First-principles data

compound, space group, system, functional, remark, result
Ru2SrO6(10-11) slab, "P-31m, no. 162", "terminated by 2 O over Ru, from the bulk band edges", DFT-HSE06, -, ionization potential 7.13 eV
Be3ZnRbF9, "P-6c2, no. 188", "fluorine vacancy defect, Wyckoff position 12l (0.08, 0.42, 0.12)", r²SCAN with HSE06 band edges, -, unpaired-spin count for q = +1 0.00; unpaired-spin count for q = 0 1; unpaired-spin count for q = -1 0.00
wurtzite ZnO, P63mc, Cu on Zn's site next to Li on Zn's site, PBE0, Li_Zn probably holds its hole too weakly here, binding energy of the complex for (Cu_Zn-Li_Zn)[0] formed from Cu_Zn[+1] + Li_Zn[-1] (energy cost of separating the pair) 0.58 eV; binding energy of the complex for (Cu_Zn-Li_Zn)[-1] formed from Cu_Zn[0] + Li_Zn[-1] (energy cost of separating the pair) 0.07 eV
Si2N2O, Cmc21, Al on Si's site next to B on Si's site, DFT-r2SCAN, -, binding energy of the complex for (Al_Si-B_Si)[0] formed from Al_Si[0] + B_Si[0] (energy cost of separating the pair) 0.42 eV; binding energy of the complex for (Al_Si-B_Si)[-1] formed from Al_Si[-1] + B_Si[0] (energy cost of separating the pair) 0.30 eV; binding energy of the complex for (Al_Si-B_Si)[-2] formed from Al_Si[-1] + B_Si[-1] (energy cost of separating the pair) -0.63 eV
Nb2CuSe4, "P3m1, no. 156", -, r²SCAN+rVV10, -, layer thickness d (between outermost atomic centres) 10.16 Å; layer strain upon isolation from the bulk 0.0 %; interlayer spacing in the crystal 13.30 Å; shortest distance between atoms in adjacent layers 3.74 Å
AlHg2CuSe4, "I-4, no. 82", "mercury antisite on the copper site, at the chemical potential limit most favorable to the defect", r²SCAN+rVV10 with HSE06 band edges, -, formation energy (E_F = E_g/2) 0.04 eV
WTeSe, P63/mmc, random alloy, r²SCAN+rVV10, -, ΔE_mix 19.0 meV atom⁻¹; Ω (regular solution model) 0.114 eV per shared site; volumetric mass density 9.23 g/cm^3; V/V_Vegard − 1 1.4 %
Ca3Au2Ga4, C2/m, "(20-1) surface, ending in Ca over Au", DFT-r2SCAN, -, E_vac − E_F 2.66 eV
Ge2VI6, "C2/m, no. 12", -, r²SCAN+U+rVV10, -, mean atomic volume 34.8 A^3/atom
BeCdTe2(100) slab, "Pmc21, no. 26", "terminated by CdTe over BeTe, from the bulk band edges", r²SCAN+rVV10, -, E_vac − E_CBM 3.15 eV
BeTe, F-43m, interstitial Li, r²SCAN with HSE06 band edges, -, (+1/0) CTL above the VBM 2.62 eV; (+1/0) CTL below the CBM 0.08 eV
PdSrTeO6(11-20) slab, "P312, no. 149", "terminated by 2 O over O, from the bulk band edges", DFT-HSE06, -, ionization potential 8.33 eV
Sn3Y5(0001) slab, "P63/mcm, no. 193", terminated by 2 Y over Y3Sn3, DFT-r2SCAN, -, E_vac − E_F 2.48 eV
Bi2O2Se, I4/mmm, "neutral O vacancy, O-rich", DFT-r2SCAN, -, defect formation energy without geometry optimisation 3.65 eV; change in net magnetisation 0.0 Bohr magnetons
double perovskite MgBa2TeO6(100) slab, -, "terminated by O over 2 Ba, from the bulk band edges", DFT-HSE06, -, ionization potential 4.89 eV
K6CoSe4, P63mc, "(11-20) surface, ending in K over KSe", r²SCAN+rVV10, -, displacement of surface potassium atoms away from the middle of the slab -0.04 Å